Crystal & Space group & Case & Theory & Remark & Result \\
\hline
NbWS$_{2}$Te$_{2}$ & - & neutral vacant W site in a sheet, supercell of 36 atoms & DFT-r2SCAN & - & electronic DOS in a window of about ±0.4 eV centered on the Fermi energy 0.402 states/eV per atom \\
PdIn & Pm$\bar{3}$m & Fe substituting for Pd, 1 out of 16 & DFT-r2SCAN & - & substitutional energy 1.73 eV \\
Sc$_{4}$GaC$_{2}$Sb & P$\bar{6}$m2 & neutral vacant Sb site, relative to the pure elements, supercell of 32 atoms & MS1 & doubtful: it includes the strain energy of another functional's geometry & formation energy 1.61 eV \\
TiNi$_{3}$Zn$_{2}$(10$\bar{1}$0) & P$\bar{3}$m1 & 7.1 Å thick & HISS & - & calculated bandgap energy 0.00 eV \\
Sc$_{3}$GaO & Pm$\bar{3}$m & neutral Ga-on-Sc antisite, relative to the pure elements, supercell of 40 atoms & DFT (LDA) & doubtful: it includes the strain energy of another functional's geometry & formation energy 2.22 eV \\
Co$_{2}$Pt$_{3}$Ni$_{4}$(001) & C2/m & 11.1 Å thick & PET-OMat-S (machine-learned potential) & - & surface energy σ 2.10 J m-2 \\
Zn6SSe5 & Pmm2 & - & RS-DDH & - & calculated maximum gap around the Fermi energy 2.508 eV; calculated HOMO-LUMO energy gap ΔE$_{HL}$ 2.508 eV \\
beta-indium monoselenide & P6$_{3}$/mmc & Ir substituting for Se, 1 out of 16 & HSE06+D3(BJ) & doubtful: it includes the strain energy of another functional's geometry & substitutional energy 4.28 eV \\